Computed values

Within r²SCAN with HSE06 band edges, antisite As on the Nb sublattice in AsNbO₅ (P4/n) (in the growth regime where the defect forms most readily) (remark: further charges may be stable) is found to have a defect formation energy E^f for a mid-gap Fermi level of 1.39 eV.
Within r²SCAN with HSE06 band edges, a Nb atom occupying a Zr lattice site in wadeite (K₂O₉Si₃Zr) (in the growth regime where the defect forms most readily) is found to have a defect formation energy ΔHD,q (q = +1, EF = EV) of -4.34 eV, a defect formation energy ΔHD,q (q = 0, EF = EV) of 0.16 eV, a defect formation energy ΔHD,q (q = -1, EF = EV) of 5.87 eV and a defect formation energy ΔHD,q (q = -2, EF = EV) of 12.84 eV.
Within r²SCAN+rVV10 shifted to the HSE06 gap, AgBr₄Np (P2/m) is found to have a refractive index in the long-wavelength limit of 1.99, a high-frequency dielectric constant of 3.97, an index of refraction at 589 nm of 2.06, a zero-frequency electronic birefringence Δn(0) of 0.130, a birefringence at a wavelength of 589 nm of 0.190 and an Abbe number of 15.
Within DFT (r2SCAN), Cs₂F₇Po (C2/c) is found to have an energy above the hull (EAH) of 0.0 meV per atom, a cohesive energy (E_coh) of 3.49 eV/atom, a mass per unit volume of 5.36 g/cc and a formation energy per atom including spin-orbit coupling of -2.441 eV/atom.
Within DFT (r2SCAN), CuIrZn₂ (Pmmn) is found to have an iridium electric field gradient (Vzz) of -5.60 ×10²¹ V/m², an EFG asymmetry parameter η at the Ir site of 0.21, an Ir quadrupolar coupling magnitude of 111 MHz and a highest pure quadrupole resonance frequency of iridium of 55.7 MHz.
Within r²SCAN with spin–orbit coupling, CrFMoO₄ (P4/nmm) is found to have a Cr orbital magnetic moment (spin quantization axis along c) of -0.028 Bohr magnetons.
LaSe₂ (P4/nmm) was studied in r²SCAN with spin–orbit coupling (remark: The undoped crystal's own electrons and holes change the coefficient by 10 μV/K or more up to 10²⁰ per cm³ at 300 K, up to 10²¹ at 600 K and up to 10²¹ at 900 K, and the second set's often at heavier doping and lower temperature too. Those values hang on the overlap, and on giving electrons and holes the same relaxation time. r2SCAN can close a real gap), where its undoped Seebeck coefficient at 900 K equals 2 μV K⁻¹.
Within DFT (r2SCAN), 193Ir Mössbauer spectroscopy of In₅IrSr (P4/mmm) is found to have an electric quadrupole splitting at the iridium nucleus of 0.06 mm/s.
Within r²SCAN with spin–orbit coupling, FFeO₄Se (C2/c) is found to have a magnetocrystalline anisotropy coefficient of 0.085 MJ/m³ and a magnetocrystalline energy of 0.048 meV per magnetic atom.
Co₄Fe (R3̄m) was studied in r²SCAN with spin–orbit coupling, where its magnetocrystalline anisotropy coefficient equals -0.40 MJ/m³ and its magnetocrystalline energy equals -0.028 meV per magnetic atom.
Co₉Nb₂V (P4/mmm) was studied in r²SCAN with spin–orbit coupling, where its magnetocrystalline anisotropy coefficient equals -0.20 MJ/m³ and its magnetocrystalline energy equals -0.018 meV per magnetic atom.
Within r²SCAN with spin–orbit coupling, Nb2Ni3Si (R-3m) is found to have a magnetocrystalline anisotropy coefficient of -0.071 MJ/m³ and a magnetocrystalline energy of -0.0068 meV per magnetic atom.